First-principles data

| crystal | symmetry | case | functional | remark | result |
|---|---|---|---|---|---|
| B1 CsF | - | (110) surface, film 8.4 angstroms in thickness | DFT-LDA | doubtful: it includes the strain energy of another functional's geometry | surface energy 0.33 J/m2 |
| RuCuAl | F-43m | (110) surface, 7.9 Å film | r2SCAN meta-GGA | - | surface energy 1.61 J/m2 |
| rhombohedral Pt₃PdBi₈ | R-3 | - | revTPSS | doubtful: it includes the strain energy of another functional's geometry | energy of formation -0.18 eV/atom |
| Mg3CdO4 | P-43m | - | DFT (PBEsol) | - | bulk modulus 117 GPa |
| rhombohedral AgBiAsI | R3m | substitutional sulfur on the arsenic site, with 25% sulfur | DFT (PBE) | - | lattice constant a 4.102 Å; lattice constant c 24.34 Å; mean distance from the doped site to its 6 nearest neighbours 3.051 Å; change in volume per atom 0.728 % |
| trigonal MoSSe | P-3m1 | free-standing 2D crystal, 2 ML | PBE+D3(BJ) | - | ionization energy 5.80 eV |
| hexagonal MoTaS₂Se₂ | P-6m2 | substitutional chlorine on the sulfur site, sublattice concentration 1/8 | PET-OMat-S (machine-learned potential) | doubtful: it includes the strain energy of another functional's geometry | substitution energy -0.69 eV |
| rhombohedral ordered Sc₀.₅Al₀.₅N | R-3m | (10-10) surface, film 3.5 angstroms in thickness | DFT (PBEsol) | - | electron affinity 2.65 eV |
| tetragonal NbSiAs | P4/nmm | (100) surface, film 5.2 angstroms in thickness | DFT (PBEsol) | - | mean distance to the nearest neighbour 2.567 Å; distance between the film's outermost nuclei 3.460 Å; shortest distance between two atoms 2.454 Å |
| monoclinic SnSSe | C2/m | - | PBE+D3(BJ) | - | volume 24.0 Å³/atom |
| monoclinic W₂Mo₂STe₇ | Pm | free-standing 2D crystal, layer number N = 1 | PBE+D3(BJ) | - | cleavage energy 0.59 J/m2 |
| VOCl | - | sheet | DFT (PBE) | - | work function 5.27 eV |
| hexagonal ThIr₃B₂ | P6/mmm | - | DFT (PBEsol) | - | density of states within about 0.4 eV of the Fermi level 0.392 states/eV per atom |
| orthorhombic LiAuS | Fddd | substitutional zinc on the lithium site, sublattice concentration 1/8 | PET-OMat-S (machine-learned potential) | - | substitution energy 1.95 eV |
| CdZn5O6 | P3m1 | neutral O vacancy (site 5 of 6), 36-atom cell, from the pure elements | SevenNet-0+D3(BJ) (machine-learned potential) | - | defect formation energy 4.44 eV |
| TiGeSi2N4O2 | P1 | - | revPBE | doubtful | hole mass (harmonic mean over directions) 2.584 m_e |
| C16 Zr2Ni | I4/mcm | neutral C interstitial, 24-atom cell | r2SCAN meta-GGA | - | density of states within about 0.4 eV of the Fermi level 1.023 states/eV per atom |
| cubic Sr₃CdF₈ | Pm-3m | - | DFT (PBEsol) | - | density 4.791 g/cm³; mean distance to the nearest neighbour 2.415 Å; lattice constant a 5.675 Å; mean distance from Cd to its 8 nearest neighbours 2.393 Å; mean distance from Sr to its 8 nearest neighbours 2.479 Å |
| orthorhombic Ni₂InSb | Pmn2₁ | - | DFT-LDA | - | density of states within about 0.2 eV of the Fermi level 0.396 states/eV per atom |
| ZrTi3N4 | C2/m | (010) surface, 4.6 Å film | DFT (PBE) | - | density of states within about 0.2 eV of the Fermi level 0.508 states/eV per atom |
| orthorhombic CdInGaSe₄ | P222 | - | DFT (PBEsol) | - | energy of formation -0.55 eV/atom |
| Lu2Y2N3F3 | Pm | - | DFT (PBE) | - | theoretical band gap 1.97 eV |
| orthorhombic CaBr₂ | - | (001) surface, film 10.8 angstroms in thickness | DFT (PBEsol) | - | mean distance to the nearest neighbour 2.802 Å; distance between the film's outermost nuclei 8.814 Å; shortest distance between two atoms 2.759 Å |
| Ag2CuAl2 | C2/m | - | DFT (PBE) | - | lattice constant a 8.832 Å; lattice constant b 3.861 Å; lattice constant c 6.362 Å; density 7.073 g/cm³; mean distance to the nearest neighbour 2.739 Å; β of the conventional cell 133.8 ° |